{"compound": "YCuTeS", "space_group": "P21/c, no. 14", "system": "point defect Mg_{Y}, in the growth regime where the defect forms most readily", "method": "r2SCAN with HSE06 band edges", "formation energy with Fermi level at valence band top (charge 0) [eV]": 1.41, "formation energy with Fermi level at valence band top (charge -1) [eV]": 1.42}
{"compound": "CaB4S7", "space_group": "Pmn21, no. 31", "system": "point defect N_{S}, 4b site (0.24, 0.84, 0.51)", "method": "r2SCAN with HSE06 band edges", "remark": "further charges may be stable", "unpaired electrons (charge 0)": 1, "unpaired electrons (charge -1)": 0.00}
{"compound": "LiTbSe2", "space_group": "R-3m, no. 166", "system": "point defect As_{Se}", "method": "HSE", "remark": "further charges may be stable; 4f levels left out", "transition level above valence band (+3/0) [eV]": 0.36, "transition level below conduction band (+3/0) [eV]": 1.94, "transition level above valence band (0/-1) [eV]": 0.68, "transition level below conduction band (0/-1) [eV]": 1.62}
{"compound": "2H-tungsten diselenide", "space_group": "P63/mmc, no. 194", "method": "r2SCAN+rVV10", "nearest neighbours (W–Se) [Å]": 2.53}
{"compound": "CaAgScS3", "space_group": "P21/m, no. 11", "system": "point defect Li_{Ca}", "method": "HSE", "transition level above valence band (0/-1) [eV]": 0.02, "transition level below conduction band (0/-1) [eV]": 1.54}
{"compound": "thulium oxyiodide", "space_group": "P4/nmm, no. 129", "system": "point defect Mg_{Tm}, in the growth regime where the defect forms most readily", "method": "r2SCAN+rVV10 with HSE06 band edges", "remark": "further charges may be stable", "formation energy with Fermi level at valence band top (charge 0) [eV]": 2.13, "formation energy with Fermi level at valence band top (charge -1) [eV]": 2.84}
{"compound": "Ca2Ti3O8", "space_group": "C2/m", "system": "Ca on Ti's site, site 4h at 0 0.27 0.5, in the growth that favours it most", "method": "r2SCAN with HSE06 band edges", "remark": "further charges may be stable", "formation energy with Fermi level at valence band top (charge -1) [eV]": 5.59, "formation energy with Fermi level at valence band top (charge -2) [eV]": 6.76}
{"compound": "BaMg2OsH8", "space_group": "P42/mmc", "system": "(001) surface, ending in half a plane of BaH2 over H, from the bulk band edges", "method": "r²SCAN", "ionization potential [eV]": 4.18}